First-principles data

Formula  Space group  System  Functional  Remark  Calculated bandgap [eV]  lab value
C<sub>22</sub>H<sub>18</sub>Cl<sub>2</sub>N<sub>2</sub>Pd  P-1, #2  -  MN15  -  5.72  -
KRbCd<sub>2</sub>Ir<sub>2</sub>Cl<sub>12</sub>  C2, #5  -  HSE  -  3.81  -
LiAgCrO<sub>4</sub>  I-4, #82  -  DD-RSH-CAM  -  4.06  -
InF3  R-3c  -3% biaxial strain in the (0001) plane  LDA  -  3.83  unstrained InF3 (R-3c): band gap = 8.2 eV
Cd<sub>7</sub>HgS<sub>7</sub>Se  R3m, #160  uniaxially strained by -1% along [0001]  HSE  -  1.15  -
Al<sub>5</sub>As<sub>4</sub>Sb  Imm2, #44  +3.6% biaxial (001) strain at constant perpendicular cell length  r²SCAN  -  1.39  -
C4Cl4S3  P-1  +0.75% biaxial strain in the (001) plane  PBE0  -  3.94  -
C<sub>2</sub>HgN<sub>2</sub>  I-42d, #122  [110], [001] shear strain component = +1.5%  r²SCAN+D3(BJ)  -  4.92  -
AgSnGaF<sub>6</sub>  P3, #143  -  LDA  -  3.51  -
UPSe  P4/nmm, #129  uniaxially strained by +2.4% along [001]  HSE  -  0.00  -
Hf2Zr2Al3  P6/mmm  +2% biaxial strain in the (0001) plane  LAK  -  0.00  -
Mo2STe3  P3m1  +3% biaxial strain in the (0001) plane  HSE  -  0.00  -
Ni<sub>5</sub>Au<sub>3</sub>  Cmmm, #65  -  HSE  doubtful: the cell isn't fully relaxed  0.00  -
Sn<sub>3</sub>SiO<sub>8</sub>  I-42m, #121  -  vdW-DF2  -  0.42  -
calcium carbide (CaC<sub>2</sub>)  I4/mmm, #139  -  GW (G0W0 from LDA)  -  3.07  -
Na<sub>4</sub>ZnSb<sub>2</sub>  R-3m, #166  -  GGA-PBEsol  -  0.73  -
W<sub>2</sub>MoVTe<sub>8</sub>  P3m1, #156  -  r²SCANh  doubtful  0.45  -
LiNbIrAl  P-43m, #215  -  GGA-PBEsol  -  0.00  -
MgAgInSe<sub>2</sub>S  P1, #1  -  r²SCAN  -  0.62  -
tetra-auricupride (AuCu)  -  biaxially strained by -1.5% in the (100) plane  GGA-PBEsol  -  0.00  -
lead telluride (PbTe)  P6<sub>3</sub>/mmc, #194  uniaxially strained by -2% along [0001]  HSE  -  0.17  unstrained PbTe (rock-salt, Fm-3m): band gap = 0.3 eV
antifluorite dimagnesium carbide  -  -  M06-HF  -  5.29  -
pyrochlore bismuth stannate  Fd-3m, #227  +2% [110] uniaxial strain, lateral dimensions fixed  M08-SO  -  6.19  unstrained Bi2Sn2O7 (phase not stated): optical gap = 2.75 eV (Tauc plot, hydrothermal powder, UV-vis diffuse reflectance)
Ga4BPAs4  Imm2  -  GW (G0W0 from r²SCAN)  -  0.88  -